Calculated properties

Within r²SCAN+rVV10, Sn5S6 (C2/m) is found to have a volume of 24.3 Å³ per atom. Al2Pd13 (C2/m, #12) was studied in DFT (PBEsol), where its density equals 11.06 g/cm³, its energy above competing phases equals 10 meV/atom and its states at Fermi level equals 1.23 per eV per atom. Within r2SCAN meta-GGA, a (11-21)-oriented Al3Pd2Eu surface (P6/mmm, #191) is found to have a surface energy of 1.38 J/m². a (2-1-13)-oriented PdFeF6 surface (R-3, #148) was studied in r²SCAN+U, where its surface energy equals 0.65 J/m². Sc4Ca3O9 (R3, #146) was studied in r2SCAN meta-GGA, where its depth of the self-trapped electron's level equals 1.57 eV, its electron self-trapping energy equals 0.58 eV and its depth of the level of an electron self-trapped on Sc equals 1.57 eV. Within HSE06 hybrid DFT, Ba8Bi15VO48 (P312) is found to have a calculated band gap with spin-orbit coupling of 2.61 eV. The (010) surface of BaSi (Cmcm) was studied in r2SCAN meta-GGA (remark: on (010), next to Ba and Si, at a higher saddle than the lowest, with the bond at 2.10 Å), where its transition-state energy for splitting N2 in r2SCAN equals 0.765 eV. Within r2SCAN meta-GGA, ScHf2N3 (Immm) is found to have a formation energy of -2.05 eV per atom. Within r2SCAN meta-GGA, Pd3Ni5 (P4/mmm, #123) is found to have a density of 10.36 g/cm³, an energy above competing phases of 48 meV/atom, a cohesive energy of 4.41 eV/atom and a states at Fermi level of 1.10 per eV per atom. Within r²SCAN+U, LiNiNbO4 (P4122) is found to have a formation energy of -2.37 eV per atom. Within DFT (PBEsol), SbAs3Te6 (Cm) is found to have a density of 6.42 g/cm³ and an energy above competing phases of 14 meV/atom. Ga2SrTe2Se2 (Cccm, #66) was studied in HSE06 hybrid DFT, where its calculated least direct gap equals 2.11 eV and its calculated band gap with spin-orbit coupling equals 1.66 eV.